First-principles data

| Compound | Space group | Case | Method | Remark | Lowest optical phonon at the zone centre (negative if imaginary) [cm⁻¹] |
|---|---|---|---|---|---|
| BaS2 | Immm, #71 | +3.6% biaxial strain in the (010) plane, other dimensions held | PBEsol | - | 88.55 |
| BaAuSn | P63/mmc | +1.5% biaxial strain in the (11-20) plane, other dimensions held | PBEsol | - | 37.60 |
| Ca2YS3 | P-3m1, #164 | -3% uniaxial strain along [0001] | PET-OMat-S (machine-learned potential) | - | 119.5 |
| ZnCdSe2 | Cm, #8 | at 1 GPa | PBEsol | - | 34.42 |
| SrScPt2Zn | I-4m2, #119 | - | SevenNet-0 (machine-learned potential) | - | 65.19 |
| ZrTi2Se6 | P-3m1, #164 | - | HSE06+D3(BJ) | - | 32.38 |
| CsIrSe2 | P-3m1, #164 | on the lattice of CsIrS2 | SevenNet-l3i5 (machine-learned potential) | - | 63.84 |
| Ga5In3As8 | P3m1, #156 | - | r²SCAN | - | 26.19 |
| Ti2MoS5Se | P3m1, #156 | - | GFN1-xTB (tight binding) | doubtful: it relaxed to a cell whose proportions differ from the given one's by over 8% | 18.97 |
| SrCaCdAsSb | Cmc21, #36 | -1% uniaxial strain along [100] | MACE-MPA-0 (machine-learned potential) | - | 43.86 |
| Sn3SiO8 | P-4m2, #115 | at 2.5 GPa | PBEsol | - | -224.2 |
| HfPtSe3Te | P3m1 | +1.5% biaxial strain in the (0001) plane, other dimensions held | r²SCAN+D3(BJ) | - | 19.91 |